* a-In-Ga-O (cation ratio In:Ga = 1:5), O atom (bonded to 3 Ga at 1.84 to 1.89 Å) (the 2nd highest in coupling of 3 such), defect-free, quenched sample 6: r2SCAN with semicore states (remark: such values missed their lab check; a learned potential made the glass) electric quadrupole coupling constant C_Q of the O-17 nucleus 5.31 MHz
* oxidative reaction of H2SO5 with the Si–H bond of the silicon model cluster Si(SiH3)F2–H in aqueous medium, 3 further explicit waters, etchant at 1 mol/L, its parts already together, multistep oxidation: r2SCAN-D4/SMD//B3LYP-D4 (remark: this method missed its lab check; in ωB97M-V/SMD it lies below a neighboring minimum, so is no barrier from that side) Gibbs free energy difference ΔG at 25 °C of transition state 1 (Si-O formation accompanied by H transfer) with respect to the sum of the isolated reactants 44.8 kJ/mol
* Sr-doped polar orthorhombic Hf0.5Zr0.5O2 (Pca2₁) with Sr on 3.12% of cation sites and charge-compensating vacancies on 1.56% of O sites, (001) film at 0% biaxial strain, one quasi-random Zr16Hf15SrO63 cell, uniform polarization reversal with the polar and spacer layers swapping roles: r2SCAN+rVV10 mean anion displacement relative to the cations 0.536 angstrom, path-averaged Z* per anion -1.96 e
* HfZrO4 (Pc, No. 7), Ta_{Hf}-N_{O}, polar orthorhombic phase, Hf and Zr in alternate (001) planes, charge +1, spin 1/2, on the O site with 2 Hf and 1 Zr at a mean 2.11 Å, about C1 symmetry, nucleus: Hf with 6 O at 2.03 to 2.24 Å and 1 N at 2.25 Å, 2.25 Å from the atom with the most spin: PBEsol on HSE06 geometries (remark: hardly checked against measurements for such a metal; this charge is never the stable one; the isotropic part lacks core polarization) Hf-177 isotropic HFCC -13.2 MHz, axial part (A∥ − A_iso)/2 of the ¹⁷⁷Hf hyperfine tensor -0.43 MHz